the gas-phase dissociative ionization e⁻ + SiBr(NMe2) → SiBr + NMe2⁺ (rearranged) + 2 e⁻ by r2SCAN-D4//ωB97X-D3(BJ) (remark: not checked against measurements) → thermochemical threshold energy at 0 K 9.74 eV
gas-phase dissociative electron attachment e⁻ + BMe2(dmae) → BMe(dmae) + CH3⁻, dmae: 2-dimethylaminoethoxo by PBE0-D3(BJ)//ωB97X-D3(BJ) (remark: not checked against measurements) → thermochemical threshold energy at 0 K 4.01 eV
the gas-phase ion-pair formation e⁻ + V(SMe)4 → V(SMe)3⁺ (rearranged) + SMe⁻ + e⁻ by r2SCAN-D4//ωB97X-D3(BJ) (remark: not checked against measurements) → thermochemical threshold energy at 0 K 8.12 eV